Computed values

Formula & Symmetry & Functional & Result \\
\hline
RbErZnSe3 & Cmcm, orthorhombic & r2SCAN+rVV10 & shear modulus 19 GPa; Young's modulus 47 GPa \\
Si2BP & I-42d, tetragonal & r2SCAN+rVV10 & shear modulus 106 GPa; Young's modulus 248 GPa \\
ZnTaO3 (102) surface & P-1, triclinic & DFT (r2SCAN) & surface energy 0.62 J/m2 \\
LaMg3Ag2 & P6/mmm & DFT (r2SCAN) & bulk modulus 53 GPa \\
Ba2CuO4 & I4/mmm & DFT (r2SCAN) & magnetic moment 0.00 μB/atom \\
scandium monobromide & R-3m, rhombohedral & DFT (r2SCAN) & volume 26.8 Å³/atom \\
UZr2N3 & Pnma & DFT (r2SCAN) & largest atomic moment 1.10 μB; magnetisation 0.00 T; size of the spin polarisation at Fermi level 0.00 %; lead of parallel spins over the best other order -19 meV per magnetic atom \\
Rh5InGa4 & P4/mmm, tetragonal & DFT (r2SCAN) & volume 14.1 Å³/atom \\